## Ba-substituted perovskite SrTiO<sub>3</sub> (4 Ba on Sr sites per 8 formula units), one quasi-random cell, (111) film clamped to the lattice of SrRuO3, space group Cc, pseudocubic axes a ≤ b ≤ c
LDA results
remark: not checked against measurements; for one orientation of the dopants; the cell is polar, so this may be a frozen ferroelectric's response; omits the quantum motion that keeps real SrTiO3 non-polar; includes local shifts around the defects
ionic contribution to the polarization based on formal charges: 8.7 μC/cm2

## surface step CH<sub>3</sub>OH* + O* → CH<sub>3</sub>O* + OH* on an Ru(0001) slab carrying 9.8 preadsorbed O atoms per nm², in-plane cell area 1.02 nm²
r2SCAN+rVV10//rev-vdW-DF2 results
remark: not checked against measurements
energy of reaction with all species adsorbed separately: 0.26 eV

## diamond (carbon), S<sub>C</sub>–S<sub>C</sub> pair, charge +1, spin 1/2, about C2h symmetry, nucleus: C with 4 C at 1.52 to 1.55 Å, 3.91 Å from the atom with the most spin, mean of 4 alike
HSE06 results
A(¹³C) principal value (smallest in magnitude): 6.16 MHz
principal ¹³C hyperfine coupling constant of intermediate magnitude: 6.22 MHz
largest-magnitude principal component of the carbon-13 HFC tensor: 8.26 MHz
core polarisation term of the ¹³C isotropic HFCC: -0.37 MHz

## surface step BH<sub>3</sub>* + Cl* → BH<sub>2</sub>* + HCl* on an Mo(321) slab carrying 7.2 preadsorbed Cl atoms per nm², in-plane cell area 1.11 nm²
r2SCAN+rVV10//rev-vdW-DF2 results
remark: not checked against measurements; the layer rearranges into a higher form than its reference, and a lower one may exist
energy of reaction with all species adsorbed separately: 1.69 eV

## wurtzite GaN (P63mc), Pd on Ga's site, charge +1, spin 1, about C3v symmetry, nucleus: N with 1 Pd at 1.97 Å and 3 Ga at 2.00 Å, 1.97 Å from the atom with the most spin
r2SCAN on HSE06 geometries results
¹⁴N quadrupole coupling constant e²qQ/h: 3.83 MHz
Voronoi atomic spin population ρ: 0.033 electrons

## amorphous 1:1:2 indium-gallium-zinc oxide, In atom (bonded to 5 O; to 6 O without the defect; 3.34 Å from the defect) at an O vacancy holding two H (charge 0; as two H on metals; the missing O was bonded to 1 In, 1 Ga and 2 Zn; nearest metals In at 2.1 Å, Zn at 2.1 Å, Zn at 2.1 Å, Ga at 2.5 Å and Zn at 3.4 Å)
LAK on r2SCAN geometries results
remark: such values missed their lab check, which had only other elements; a learned potential made the glass
¹¹⁵In C_Q: -300 MHz

## rhodium monosilicide (Pnma, no. 62), point defect Sc<sub>Rh</sub>
RPBE on r2SCAN geometries results
remark: not checked against measurements
solution energy of Sc relative to bulk Sc and bulk Rh: 1.19 eV

## SiO2 on the polar faces of 4H-SiC (model 3), added P atom (bonded to 3 C at 1.89 to 1.92 Å; 0.5 Å into the 4H-SiC from the interface at the Si face (0001) of 4H-SiC) at a Si dangling bond (backed by three C) with P in place of the Si (charge 0; 0.5 Å into the 4H-SiC from the interface at the Si face (0001) of 4H-SiC) in a stack
HSE06 ΔSCF results
remark: atoms' shifts narrowly missed their lab check; one small model of the interface
binding-energy separation between the P 2p3/2 core level and the 4H-SiC VBM (calibrated with one measured line): 128.59 eV